{"formula": "Ba2CuMn2F14", "sg": "C2/c", "xc": "r2SCAN+U", "remark": "the magnetic order is undecided", "magnetization M [Bohr magnetons per atom]": 0.26}
{"formula": "Cr2Mn3Ga", "sg": "P4/mmm", "xc": "OFR2", "ρ_calc [g/cm³]": 8.40, "N(EF) [per eV per atom]": 0.52}
{"formula": "Fe7Ni5", "sg": "Cmmm, #65", "xc": "PBEsol+DMFT at 600 K with a fixed double counting, paramagnetic", "PM-state E_gap (DMFT) [eV]": 0.0, "largest DMFT instantaneous on-site magnetic moment (z component) [μ_B]": 2.58, "maximum single-axis long-lived local moment of the paramagnetic phase from DMFT [μ_B]": 2.22}
{"formula": "(110) Y3MgN surface", "sg": "Imma, #74", "xc": "r2SCAN", "surface energy [J m⁻²]": 1.40}
{"formula": "beta-Zr2N2S", "xc": "HSE06", "computed smallest direct gap [eV]": 2.63}
{"formula": "Hf6RuSb2", "sg": "P-62m", "case": "(21-30) surface", "xc": "r2SCAN", "surface energy [J m⁻²]": 1.67}
{"formula": "Hf2ZrN4", "sg": "Cmcm, #63", "xc": "HSE06", "computed smallest direct gap [eV]": 0.97}
{"formula": "AlPSe4", "sg": "I222, #23", "xc": "HSE06", "volume per atom [A^3/atom]": 34.5}